With r2SCAN, we obtain for a Zn atom (bonded to 4 O; 3.70 Å from the defect) at an O vacancy holding two H (charge +2; as one H on metal and a hydroxyl; the missing O was bonded to 3 In and 1 Zn; nearest metals In at 2.1 Å, In at 2.1 Å, In at 2.6 Å, Zn at 2.7 Å and Ga at 3.2 Å) in a-InGaZnO4 (cooling rate 3 K/ps) (remark: not checked against measurements; a learned potential made the glass; without the cell's charged background, about 0.2 eV higher per unit of positive charge; with the core hole its sign may differ) an initial-state Zn 1s core-level shift (CLS) from the mean Zn binding energy in the defect-free film of 0.27 eV and a ΔEB(Zn 1s, initial state) with respect to the same site in the defect-free cell of 0.08 eV.